Q: What does PBEsol give for GeIrNi in P4/nmm, No. 129?
A: The room-temperature resistivity is 73.1 uOhm cm.

Task: estimate the r²SCAN result for LaOs2B2 in Fddd.
Answer: room-temperature resistivity 38.7 uOhm cm

Q: What does r²SCAN give for HfSi6TaTi in P2, No. 3?
A: The room-temperature resistivity is 13.3 uOhm cm.

Q: What does PBEsol give for Al4RhRu3 in Pmmm, No. 47?
A: The room-temperature resistivity is 9.4 uOhm cm.

Task: estimate the PBEsol result for NbPdS2 in R-3m, No. 166.
Answer: room-temperature resistivity 43.8 uOhm cm

Task: estimate the PBEsol result for AuC2Nb4Zn in P-6m2, No. 187.
Answer: room-temperature resistivity 37.7 uOhm cm

Task: estimate the PBEsol result for ordered Ba0.5Sr0.5PdGa in P-3m1, No. 164.
Answer: room-temperature resistivity 27.6 uOhm cm

Q: What does r²SCAN give for AgMg2Y3 in P4/mmm, No. 123 (keeping the Mg2Sc3Ag lattice)?
A: The room-temperature resistivity is 39.0 uOhm cm.

Q: What does r²SCAN give for Pt3Ni3Ge2Si in P-62m?
A: The room-temperature resistivity is 23.5 uOhm cm.

Q: What does r²SCAN give for GeSi2C2Sn in P3m1 (+1.8% shear strain between [1-100] and [11-20])?
A: The room-temperature resistivity is 47.6 uOhm cm.

Q: What does PBEsol give for TaTiW6 in P4/mmm, No. 123?
A: The room-temperature resistivity is 4.5 uOhm cm.

Task: estimate the PBEsol result for Al3Nb2Ni in P6_3/mmc, No. 194.
Answer: room-temperature resistivity 19.2 uOhm cm

Task: estimate the PBEsol result for Al2CuNi2 in P3m1, No. 156.
Answer: room-temperature resistivity 11.4 uOhm cm

Task: estimate the PBEsol result for Nb7W in I4/mmm.
Answer: room-temperature resistivity 15.7 uOhm cm

Q: What does r²SCAN give for AgZn5 in P-62m, No. 189?
A: The room-temperature resistivity is 6.0 uOhm cm.

Q: What does PBEsol give for C2GaSZr4 in P-6m2, No. 187?
A: The room-temperature resistivity is 25.4 uOhm cm.

Task: estimate the r²SCAN result for C4NbTi3 in Pmmm, No. 47.
Answer: room-temperature resistivity 16.5 uOhm cm

Task: estimate the PBEsol result for GaGeMg2 in Amm2, No. 38.
Answer: room-temperature resistivity 15.9 uOhm cm

Q: What does PBEsol give for Cu2La2Sn in Immm, No. 71?
A: The room-temperature resistivity is 54.2 uOhm cm.

Task: estimate the r²SCAN result for B4YZr in P6/mmm, No. 191 (superlattice with a 1 + 1 repeat).
Answer: room-temperature resistivity 9.2 uOhm cm

Q: What does r²SCAN give for Au2GaSb in R3m, No. 160?
A: The room-temperature resistivity is 17.3 uOhm cm.

Q: What does PBEsol give for MoP in P-6m2?
A: The room-temperature resistivity is 10.2 uOhm cm.

Task: estimate the r²SCAN result for Ge2MgPtSr in I-4m2, No. 119.
Answer: room-temperature resistivity 19.5 uOhm cm

Task: estimate the r²SCAN result for SiV in P2_13, No. 198.
Answer: room-temperature resistivity 29.0 uOhm cm

Q: What does r²SCAN give for HfNb3N4 in Pmm2?
A: The room-temperature resistivity is 40.3 uOhm cm.

Q: What does PBEsol give for WCu2 in P6/mmm (on the lattice of TiCu2)?
A: The room-temperature resistivity is 26.0 uOhm cm.

Q: What does PBEsol give for Ga2HfN2Nb3 in P3m1, No. 156?
A: The room-temperature resistivity is 40.0 uOhm cm.

Q: What does PBEsol give for HfGeAs in P4/nmm?
A: The room-temperature resistivity is 18.5 uOhm cm.

Q: What does PBEsol give for Mo in Im-3m, No. 229 (under uniaxial strain of -1% in the [110] direction)?
A: The room-temperature resistivity is 5.2 uOhm cm.
In experiments on unstrained Mo (Im-3m), the resistivity is 5.3 μΩ cm (295 K, bulk pure metal).

Task: estimate the PBEsol result for Ag3Ta in P-6m2, No. 187.
Answer: room-temperature resistivity 13.7 uOhm cm

Q: What does r²SCAN give for ReSiTa in P-62m, No. 189 (remark: doubtful)?
A: The room-temperature resistivity is 163.1 uOhm cm.

Task: estimate the PBEsol result for TaW3Nb2 in Cmm2 (on the lattice of TaW3Mo2).
Answer: room-temperature resistivity 8.2 uOhm cm